a-B0.5Si0.5O0.7N0.7 in contact with 4H-SiC by r²SCAN with hybrid band edges (remark: a learned potential made the glass) => valence band offset (hole barrier) 0.742 eV
MgO(100) grown on Nb(100) by r²SCAN+rVV10 (remark: this method missed its lab check) => out-of-plane static dielectric constant of the film material (bulk value) 9.38, surface-normal component of the film material's bulk electronic dielectric tensor 3.01
Si(001)/TiN(001) heterointerface with Te atoms occupying Si sites, areal density 1.35 × 10¹⁴ cm⁻² by r2SCAN (remark: a lone dopant may differ; an idealized interface; this method failed its lab check) => change in the conduction-band Schottky barrier with dopant segregation (doped − undoped) 0.05 eV
HfSSe/W0.5Mo0.5Se2 vdW heterojunction by r²SCAN+rVV10 with HSE06 band edges (remark: this method failed a lab check: barrier for holes) => valence band offset (W0.5Mo0.5Se2 relative to HfSSe) 0.730 eV
NbAs(101) grown on Ti2AlN(0001) by r²SCAN+rVV10 => work of separation per unit area 3.99 J m-2, shortest nearest-neighbour distance across the interface 2.36 Å, work function difference (NbAs minus Ti2AlN) -0.44 eV
AlInAs2(112) [zincblende (110)]/CdSnAs2(110) junction, fit 3 by r²SCAN+rVV10 (remark: not checked against measurements) => valence band offset (AlInAs2 relative to CdSnAs2) -0.24 eV, conduction band offset (AlInAs2 relative to CdSnAs2) 0.89 eV
Ir(001)/Mo2N(101) interface by r²SCAN+rVV10 (remark: the interface didn't stay intact) => film–substrate separation 1.61 Å
Ta3B2(100) grown on Ag2GeS3(110) by r²SCAN+rVV10 (remark: this method failed a lab check: work of separation) => work of separation per unit area 3.43 J m-2